Crystal & Symmetry & Theory & Volume [Å³/atom] \\
\hline
tetragonal As1 Rh2 Sb1 Ti2 & P-4m2, no. 115 & PBEsol & 17.5 \\